DFT results

## hexagonal WS2 in P6_3/mmc
a calculation of masses (PBEsol's bands fitted to HSE06's, with spin-orbit coupling) results
assured valence-band Fermi surface complexity factor Nv*K* from HSE06: 1
assured hole DOS mass mdh calculated with the HSE06 hybrid functional: 0.54 m0

## trigonal Tl2O in P-3m1, carriers: holes
a calculation of masses (PBEsol's bands fitted to HSE06's, with spin-orbit coupling) results
assured valence-band Fermi surface complexity factor Nv*K* from HSE06: 21.8
minimum vertical separation between the two highest valence bands near the VBM (HSE06): 2.59 eV

## rhombohedral LiAsTe2 in R-3m, carriers: holes
a calculation of masses (PBEsol's bands fitted to HSE06's, with spin-orbit coupling) results
assured valence-band Fermi surface complexity factor Nv*K* from HSE06: 10.7
minimum vertical separation between the two highest valence bands near the VBM (HSE06): 0.44 eV